First-principles data

InCu2Mn (Fm-3m), substitutional magnesium impurity at the manganese site, substituted fraction x = 1/8 | PBEsol (remark: doubtful) | total spin moment per cell: 25.25 μB